DFT results

| Compound | Space group | Case | Method | Remark | Result |
|---|---|---|---|---|---|
| Li3Ni4SbO8 | C2/m | - | r²SCAN | - | magnetic moment 0.0 μ_B/atom |
| SnZrPb$_2$O$_6$ | Cm | +1.2% isotropic strain within the (001) plane | GGA-PBEsol | - | cell volume per atom 14 Å^3/atom |
| NbZrGe$_2$ | Immm | - | PET-OMat-S (machine-learned potential) | - | cell volume per atom 18 Å^3/atom |
| CoPt$_3$GeSi$_3$ | Pm | -1.5% isotropic strain within the (001) plane | rev-vdW-DF2 | - | DOS within ~0.2 eV of E$_F$ 0.292 states/eV per atom |
| Co$_2$LaBaO$_6$ | P4/mmm | +1% isotropic strain within the (001) plane | GGA-PBEsol | doubtful | largest atomic spin magnetic moment 1.711 μB |
| MoWS$_4$ | - | nanosheet, ε$_{biax}$ = -1.5% in plane | HSE06@PBE | - | theoretical minimum vertical band gap 2.421 eV |
| NbSi3C4 | P3m1 | - | GFN1-xTB (tight binding) | - | bulk elastic modulus 171 GPa |
| Sn3GeSi2N8 | Pm | +1.5% biaxial strain in the (100) plane, other dimensions held | revPBE+D3(BJ) | doubtful | harmonic mean of the directional hole effective masses 2.159 m0 |
| InCo$_6$O$_8$ | I4/mmm | - | PBE+U | - | a-axis lattice constant 6.657 angstrom; lattice parameter c 9.314 angstrom |
| SnSTe | P3m1 | at a pressure of 6 GPa | PBE+D3(BJ) | - | dilatation ΔV/V -10.37 % |
| NbNa$_3$Se$_4$ | I$\bar{4}$3m | - | DFT-LDA | - | cell volume per atom 24 Å^3/atom |
| Zn4Bi2S | P4/mmm | - | WC | - | DOS within ~0.2 eV of E$_F$ 0.402 states/eV per atom |